Simulation summary

NbTeSe in Pmmn was studied in r²SCAN+D4, where its net spin moment equals 0.00 μB per atom.
Na2MgCo3O8 in C2/m was studied in r²SCAN+U (remark: the magnetic order is undecided), where its net spin moment equals 0.07 μB per atom.
Within DFT-r2SCAN, Mg3Hf2Nb2S8 in Cm is found to have a net spin moment of 0.00 μB per atom.
Within DFT-r2SCAN, LiScTl in P-6m2 is found to have a net spin moment of 0.10 μB per atom.
VIr<sub>5</sub>P in P4/mmm was studied in DFT-r2SCAN, where its net spin moment equals 0.00 μB per atom.
Within r²SCANh, CaMgSe2 in R-3m is found to have a net spin moment of 0.00 μB per atom.
Li<sub>2</sub>Mn<sub>2</sub>GaTe<sub>5</sub> in P1 was studied in DFT-r2SCAN, where its net spin moment equals 0.90 μB per atom.
CaNi(SeO3)2 in P21/c was studied in r²SCAN+U, where its net spin moment equals 0.00 μB per atom.
Within r²SCAN+U, Rb<sub>2</sub>TlFeF<sub>6</sub> in Fm-3m is found to have a net spin moment of 0.00 μB per atom.
Within r²SCAN+U, VMoF<sub>6</sub> in P312 is found to have a net spin moment of 0.62 μB per atom.
Within DFT-r2SCAN, La<sub>2</sub>Rh<sub>2</sub>PbSn<sub>3</sub> in Amm2 is found to have a net spin moment of 0.00 μB per atom.
Within r²SCAN+rVV10, LiBiTe<sub>2</sub> in P6<sub>3</sub>mc is found to have a net spin moment of 0.00 μB per atom.
Na<sub>11</sub>Bi<sub>4</sub> in P-43m was studied in DFT-r2SCAN, where its net spin moment equals 0.00 μB per atom.
Within DFT-r2SCAN, HoAgSe2 in P2/m (remark: 4f moments left out) is found to have a net spin moment of 0.00 μB per atom.
(PI<sub>4</sub>)(PO<sub>2</sub>I<sub>2</sub>) in P1 was studied in optB86b-vdW, where its net spin moment equals 0.00 μB per atom.
Mn<sub>2</sub>VSn in Fm-3m was studied in DFT-r2SCAN, where its net spin moment equals 1.25 μB per atom.
Rb<sub>4</sub>Ge<sub>9</sub> in I4mm was studied in DFT-r2SCAN, where its net spin moment equals 0.00 μB per atom.
Within DFT-r2SCAN, Li7BaCd2 in P6/mmm is found to have a net spin moment of 0.00 μB per atom.
Sr<sub>2</sub>ZnF<sub>6</sub> in R-3 was studied in DFT-r2SCAN, where its net spin moment equals 0.00 μB per atom.
Within DFT-r2SCAN, Y<sub>3</sub>FePd<sub>2</sub>Al<sub>3</sub> in P-62m is found to have a net spin moment of 0.00 μB per atom.
Within DFT-r2SCAN, LiCu5Si2 in P4/mmm is found to have a net spin moment of 0.00 μB per atom.
Within r²SCAN+U, Be<sub>2</sub>CoCrO<sub>4</sub> in R-3m is found to have a net spin moment of 0.00 μB per atom.
Within DFT-r2SCAN, CrNp<sub>2</sub>VO<sub>6</sub> in P2<sub>1</sub>/c is found to have a net spin moment of 0.70 μB per atom.
TaFeGe in Amm2 was studied in DFT-r2SCAN, where its net spin moment equals 0.00 μB per atom.